First-principles data

Task: estimate the r2SCAN ΔSCF on r2SCAN+rVV10 geometries result for a surface Al atom (bonded to 3 O, and to N of the adsorbate; 0.4 Å above the adsorbate-free surface's top heavy atom) beside intact adsorbed NH on bare α-Al2O3(0001) (coverage 0.73 per nm²) (remark: its calibration, in a metal, may not carry over).
Answer: core-level Al 2p3/2 binding energy (from the vacuum level of the adsorbate-free surface, calibrated to one measured line) 78.65 eV

Q: What does PBEsol on HSE06 geometries give for indium on the phosphorus site (InP) in zinc-blende InP (charge +3, spin 1/2, about Cs symmetry, nucleus: P with 4 In at 2.54 to 2.56 Å, 7.39 Å from the atom with the most spin, mean of 2 alike) (remark: this charge is never the stable one)?
A: The net spin on the atom (in its Voronoi cell) is 0.017 electrons.